The etch step Cl2(g) → Cl (on a further I) + Cl (on the site's own Ge), with none of the surface's bonds parted, and I-I formed (the first reaction of Cl2 near the Ge-Ge dimer bond of (*Ge)2(*GeI)GeI) on Ge(100)-(2×1) surface with every surface dimer terminated by one I per atom (1.28 nm² cell) was studied in transition-state theory on RPBE//r2SCAN+rVV10 (remark: r2SCAN+rVV10 missed its lab check on barriers; a lower path may exist; another bond may react more easily), where its log10 of the rate of crossing the barrier in s⁻¹ (from the gas at 1 Torr, per free site, 25 °C) equals -27.6, its log10 of the rate of crossing the barrier in s⁻¹ (from the gas at 1 Torr, per free site, 250 °C) equals -15.0 and its log10 of the rate of crossing the barrier in s⁻¹ (from the gas at 1 Torr, per free site, 600 °C) equals -8.1. The ligand transfer F* + GaCl3 → Cl* + GaFCl2, which hands Cl to a top Si atom (originally bonded to 3 O and 1 F) on amorphous-phase SiO2, θ(F) = 4.1 nm⁻² (1.45 nm² cell) was studied in transition-state theory on HSE06-D3(BJ)//r2SCAN+rVV10 (remark: r2SCAN+rVV10 missed its lab check on barriers; one patch of a glass that a learned potential made; the products lie above the transition state; the surface is metastable, as it has a lower form), where its log10 of the rate of crossing the barrier in s⁻¹ (from the gas at 1 Torr, per free site, 150 °C) equals -6.5, its log10 of the rate of crossing the barrier in s⁻¹ (from the gas at 1 Torr, per free site, 250 °C) equals -5.1, its log10 of the rate of crossing the barrier in s⁻¹ (from the gas at 1 Torr, per free site, 350 °C) equals -4.2, its log10 of the rate constant of crossing the barrier in s⁻¹ (from the adsorbed state, 150 °C) equals -3.4, its log10 of the rate constant of crossing the barrier in s⁻¹ (from the adsorbed state, 250 °C) equals -0.5 and its log10 of the rate constant of crossing the barrier in s⁻¹ (from the adsorbed state, 350 °C) equals 1.4. Within transition-state theory on RPBE//r2SCAN+rVV10, the reaction N-H* + AlMe2Cl → N-AlMe2* + HCl (first ligand exchange) on β-Si3N4(0001) surface with 6.0 NH2/nm² and 6.0 NH/nm² (1.50 nm² cell) (remark: r2SCAN+rVV10 missed its lab check on barriers; the saddle may be that of another motion) is found to have a log10 of the rate of crossing the barrier in s⁻¹ (from the gas at 1 Torr, per free site, 400 °C) of -6.3, a log10 of the rate constant of crossing the barrier in s⁻¹ (from the adsorbed state, 100 °C) of -8.0, a log10 of the rate constant of crossing the barrier in s⁻¹ (from the adsorbed state, 200 °C) of -3.4, a log10 of the rate constant of crossing the barrier in s⁻¹ (from the adsorbed state, 300 °C) of -0.4 and a log10 of the rate constant of crossing the barrier in s⁻¹ (from the adsorbed state, 400 °C) of 1.6.